DFT results

oxygen interstitial (O_i) in low-density amorphous InGaZnO₄, density 5.24 g/cc, site hosting a peroxide (O₂²⁻) unit at defect charge 0, one O lying 2.18 and 2.21 Å from two In atoms, the other 1.96 Å from Ga and 2.22 Å from In by DD-PBE0 (remark: a learned potential made the glass; not checked against measurements, and a related check on crystals missed; a single hole may be bound too weakly; one site in one model; a lower form of another sort isn't counted) -> transition level below conduction band (0/-1) 1.26 eV, transition level below conduction band (-1/-2) 2.45 eV, transition level above valence band (0/-1) 2.55 eV, transition level above valence band (-1/-2) 1.36 eV